formula	space group	case	theory	remark	ionisation energy [eV]
CuAlTe2	I-42d	(110) surface, 10.8 Å film	DFT-PBE	-	5.0
MgZn$_3$S$_2$Se$_2$	P3m1	(11$\bar{2}$0)-oriented surface, 10.0 Å film	DFT-r2SCAN	-	6.2
AlOCl	Pmmn	two-dimensional structure, 1 layer	HSE06@PBE	-	8.9
Lu$_2$Si$_3$N$_4$O$_3$	P$\bar{4}$2$_1$m	(100)-oriented surface, 3.8 Å film	DFT-PBE	-	5.3
tetradymite Bi$_2$Te$_2$S	-	two-dimensional structure, 1 layer	PBE+D3(BJ)	-	5.4
ZnSnO3	C2/m	(001) surface, 11.8 Å film	DFT-PBE	-	7.7
GeBi$_2$Te$_4$	-	two-dimensional structure, under +3% of biaxial strain in its plane	DFT-HSE06	doubtful: the step to a band edge, which was taken from another method's bands, may not hold here	5.0
WSeTe	P6$_3$mc	two-dimensional structure, 1 layer	PBE+rVV10L	doubtful	5.3